Compound; Space group; Functional; Average electron effective mass [m0]
Zn2SSe; P-4m2; PBEsol; 0.12